Calculated properties

Calculations on rhombohedral Zr2In2Pb5C [R-3m] with r2SCAN yield a width of the spectral range with hyperbolic behavior of 0.00 eV, a metric chroma (C*) of 4, a CIELAB lightness of 87, a color coordinate a* of 3, a yellowness (b*) of -2 and a minimum plasma energy over polarizations of 2.46 eV.
Calculations on rhombohedral Sr2CaPd2 [R-3] with r2SCAN yield a width of the spectral range with hyperbolic behavior of 0.00 eV, a metric chroma (C*) of 6, a CIELAB lightness of 75, a color coordinate a* of 4, a yellowness (b*) of 5 and a minimum plasma energy over polarizations of 2.00 eV.
Calculations on rhombohedral Li2Pd2Sn [R-3m] with r2SCAN yield a width of the spectral range with hyperbolic behavior of 0.00 eV, a metric chroma (C*) of 15, a CIELAB lightness of 85, a color coordinate a* of 3, a yellowness (b*) of 14 and a minimum plasma energy over polarizations of 5.22 eV.
With r2SCAN, we obtain for trigonal BaAcGaSi3 [P3m1] a width of the spectral range with hyperbolic behavior of 0.00 eV, a metric chroma (C*) of 10, a CIELAB lightness of 72, a color coordinate a* of 6, a yellowness (b*) of 8 and a minimum plasma energy over polarizations of 2.73 eV.
Calculations on hexagonal HfRuP with r2SCAN yield a width of the spectral range with hyperbolic behavior of 0.00 eV, a metric chroma (C*) of 2, a CIELAB lightness of 77, a color coordinate a* of -1, a yellowness (b*) of 2 and a minimum plasma energy over polarizations of 2.05 eV.
With r²SCAN+rVV10, we obtain for ThGa2 [I41/amd] a width of the spectral range with hyperbolic behavior of 0.00 eV, a metric chroma (C*) of 3, a CIELAB lightness of 79, a color coordinate a* of -2, a yellowness (b*) of 2 and a minimum plasma energy over polarizations of 1.90 eV.
Calculations on orthorhombic CaLuNi [Cmcm] with r2SCAN yield a width of the spectral range with hyperbolic behavior of 0.00 eV, a metric chroma (C*) of 8, a CIELAB lightness of 80, a color coordinate a* of -4, a yellowness (b*) of 7 and a minimum plasma energy over polarizations of 2.77 eV.
With r2SCAN, we obtain for rhombohedral Ca3Ni7B2 [R-3m] a width of the spectral range with hyperbolic behavior of 0.00 eV, a metric chroma (C*) of 7, a CIELAB lightness of 79, a color coordinate a* of 0.00, a yellowness (b*) of 7 and a minimum plasma energy over polarizations of 1.90 eV.
With r2SCAN, we obtain for heazlewoodite (Ni3S2) a width of the spectral range with hyperbolic behavior of 0.00 eV, a metric chroma (C*) of 5, a CIELAB lightness of 81, a color coordinate a* of -3, a yellowness (b*) of 5 and a minimum plasma energy over polarizations of 3.15 eV.
With r²SCAN+rVV10, we obtain for rhombohedral BaMg4Hg5 [R-3m] a width of the spectral range with hyperbolic behavior of 0.00 eV, a metric chroma (C*) of 3, a CIELAB lightness of 92, a color coordinate a* of -3, a yellowness (b*) of 2 and a minimum plasma energy over polarizations of 2.88 eV.
With r2SCAN, we obtain for Th3TlC [Pm-3m] a width of the spectral range with hyperbolic behavior of 0.00 eV, a metric chroma (C*) of 4, a CIELAB lightness of 80, a color coordinate a* of 4, a yellowness (b*) of 2 and a minimum plasma energy over polarizations of 4.23 eV.
Calculations on KBa2Au3 [P-3m1] with r2SCAN yield a width of the spectral range with hyperbolic behavior of 0.00 eV, a metric chroma (C*) of 33, a CIELAB lightness of 52, a color coordinate a* of 33, a yellowness (b*) of 1 and a minimum plasma energy over polarizations of 3.74 eV.
With r²SCAN+rVV10, we obtain for MgNiN [P-6m2] a width of the spectral range with hyperbolic behavior of 0.84 eV, a metric chroma (C*) of 7, a CIELAB lightness of 66, a color coordinate a* of -2, a yellowness (b*) of 7 and a minimum plasma energy over polarizations of 0.32 eV.
Calculations on tetragonal NaSrHg2 [P4/mmm] with r2SCAN yield a width of the spectral range with hyperbolic behavior of 0.00 eV, a metric chroma (C*) of 17, a CIELAB lightness of 88, a color coordinate a* of 0.00, a yellowness (b*) of 17 and a minimum plasma energy over polarizations of 5.58 eV.
Calculations on Nb2Ga7C [R-3m] with r2SCAN yield a width of the spectral range with hyperbolic behavior of 0.00 eV, a metric chroma (C*) of 3, a CIELAB lightness of 92, a color coordinate a* of 0.00, a yellowness (b*) of 3 and a minimum plasma energy over polarizations of 3.07 eV.
With r2SCAN, we obtain for orthorhombic BaRhIn2 [Cmcm] a width of the spectral range with hyperbolic behavior of 0.00 eV, a metric chroma (C*) of 6, a CIELAB lightness of 75, a color coordinate a* of 4, a yellowness (b*) of 4 and a minimum plasma energy over polarizations of 2.98 eV.